Calculated properties

| Formula | Symmetry | System | Theory | Result |
|---|---|---|---|---|
| tetragonal Fe2Co3Ni3 | P-4m2 | lithium substituting for nickel (next to 4 Co, 4 Fe and 4 Ni), with 8.33% lithium | DFT (PBEsol) | density of states within about 0.4 eV of the Fermi level 0.897 states/eV per atom; spin polarisation near the Fermi level -42.60 %; net spin moment of the cell 46.02 μB; largest spin moment on one atom 2.683 μB |
| fluorite-type Al2Cu | - | - | r2SCAN meta-GGA | density of states within about 0.4 eV of the Fermi level 0.262 states/eV per atom |